Calculated properties

Formula	System	Method	Remark	Initial-state In 1s binding-energy shift (relative to its element's mean in the defect-free film) [eV]	Initial-state In 1s binding-energy shift (relative to the same atom without the defect) [eV]
amorphous indium gallium oxide with an atomic In:Ga ratio of 3:1	In atom (bonded to 6 O; 2.82 Å from the defect) at an O vacancy holding one H (charge -1; as H on metal; the missing O was bonded to 4 In; nearest metals Ga at 1.6 Å, In at 2.2 Å, In at 2.3 Å, In at 2.6 Å and In at 3.7 Å)	r²SCAN	not checked against measurements; a learned potential made the glass; it may ionize in a larger cell; metals trap two of the electrons, and in HSE06 such forms are almost never as stable as charge +1; without the cell's charged background, about 0.2 eV higher per unit of positive charge; with the core hole its sign may differ	-0.67	0.12
amorphous indium gallium zinc oxide with an atomic ratio of In:Ga:Zn = 4:1:1	In atom (bonded to 6 O; 3.77 Å from the defect) (the lower in shift of 2 such) at an O vacancy (charge +2; the missing O was bonded to 2 In, 1 Ga and 1 Zn; nearest metals Ga at 2.3 Å, In at 2.3 Å, In at 2.5 Å, Zn at 2.7 Å and In at 3.6 Å)	r²SCAN	not checked against measurements; a learned potential made the glass; includes a lasting rearrangement of the glass; without the cell's charged background, about 0.2 eV higher per unit of positive charge; with the core hole its sign may differ	-0.05	0.03
amorphous In2O3 (a-In2O3)	In atom (bonded to 5 O; 3.94 Å from the defect) at interstitial H (charge -1; as a hydroxyl; nearest metals In at 2.5 Å, In at 2.5 Å, In at 2.6 Å, In at 2.8 Å and In at 2.8 Å)	r²SCAN	not checked against measurements; a learned potential made the glass; it may ionize in a larger cell; metals trap two of the electrons, and in HSE06 such forms are almost never as stable as charge +1; includes a lasting rearrangement of the glass; without the cell's charged background, about 0.2 eV higher per unit of positive charge; with the core hole its sign may differ	0.01	0.05
underdense amorphous InGaZnO4 of density 5.53 g/cm³	In atom (bonded to 5 O; to 6 O without the defect; 2.43 Å from the defect) at an O vacancy (charge +2; the missing O was bonded to 3 In and 1 Ga; nearest metals Ga at 2.1 Å, In at 2.4 Å, In at 2.4 Å, In at 2.6 Å and In at 3.1 Å)	r²SCAN	not checked against measurements; a learned potential made the glass; without the cell's charged background, about 0.2 eV higher per unit of positive charge; with the core hole its sign may differ	0.31	0.27